Simulation summary

Fe6CoGe [R-3m] | Meep, on r2SCAN | wire-grid polarizer extinction ratio at 248 nm 21.6 dB | wire-grid polarizer transmittance at 248 nm 45 %
Ba5Bi3O [I4/mcm] | Meep, on r2SCAN+rVV10 with the gap of HSE06 | wire-grid polarizer extinction ratio at 248 nm 22.3 dB | wire-grid polarizer transmittance at 248 nm 43 %